Calculations on In2Al2PAs3 (P3m1) with DFT-PBEsol yield an atomic volume of 24.7 Å³/atom.